DFT results

Task: estimate the optB86b-vdW result for Ti2TaV3C4 [#164].
Answer: mean density of states in a window of roughly ±0.2 eV centred on EF 0.539 states/eV per atom, spin polarization P close to the Fermi level 4.96 % and maximum local spin moment 0.640 μB

Task: estimate the PET-OMat-S+D3(BJ) (machine-learned potential) result for ZrMnRhGe [#216].
Answer: mean atomic volume 14.4 Å^3/atom

Q: What does DFT (PBEsol) give for Cr3FeCo4 [#139] (-1.5% (001) biaxial strain) (remark: doubtful)?
A: The mean atomic volume is 10.2 Å^3/atom.

Q: What does r2SCAN meta-GGA give for CaLa3Pd2Si2 [#1]?
A: The calculated density is 5.808 g cm⁻³, the mean distance to the closest neighbouring atom is 2.834 angstrom, the cell length a is 7.421 angstrom, the b-axis lattice constant is 7.431 angstrom, the c lattice constant is 8.437 angstrom and the mean distance between the palladium site and the 2 closest atoms is 2.631 angstrom.

Q: What does r2SCAN+rVV10 give for TaNbRu3Co3 [#115]?
A: The mean density of states in a window of roughly ±0.2 eV centred on EF is 1.025 states/eV per atom.

Q: What does HSE06 hybrid DFT give for SrNbNO2 [#46]?
A: The longest O–neighbour distance in the first coordination sphere is 2.011 angstrom.

Q: What does MACE-MPA-0 (machine-learned potential) give for Tl2PdO2 [#71]?
A: The E_form is -0.57 eV atom⁻¹.

Task: estimate the r2SCAN+SOC result for Ta2Pd3Au4 [#12] (remark: doubtful: it includes the strain energy of another functional's geometry).
Answer: E_form -0.27 eV atom⁻¹

Task: estimate the HSE06 hybrid DFT result for CsSnSbBr6 [#149].
Answer: E_form -1.06 eV atom⁻¹

Q: What does DFT (PBEsol) give for Ta2FeSi2 [#127] (P = 6 GPa)?
A: The mean atomic volume is 13.7 Å^3/atom.

Task: estimate the DFT (PBEsol) result for In2BiO5 [#15].
Answer: mean density of states in a window of roughly ±0.4 eV centred on EF 0.264 states/eV per atom

Q: What does r2SCAN meta-GGA give for LiSe8 [Cm]?
A: The calculated density is 3.833 g cm⁻³, the mean distance to the closest neighbouring atom is 2.257 angstrom, the cell length a is 10.49 angstrom, the b-axis lattice constant is 9.357 angstrom, the c lattice constant is 5.769 angstrom and the β (conventional cell) is 102.2 °.

Task: estimate the mBEEF result for HfV3CN2 [Imm2].
Answer: mean density of states in a window of roughly ±0.2 eV centred on EF 0.601 states/eV per atom

Q: What does SOGGA give for SrTl2Se2O8 [R-3m]?
A: The E_form is -1.25 eV atom⁻¹.

Task: estimate the PET-OMat-S (machine-learned potential) result for Ba5Si [#123] (remark: without LO-TO splitting).
Answer: ω_max(Γ) 158 cm^-1

Task: estimate the DFT (PBEsol) result for CdZnPbSe4 [#82].
Answer: mean atomic volume 27.1 Å^3/atom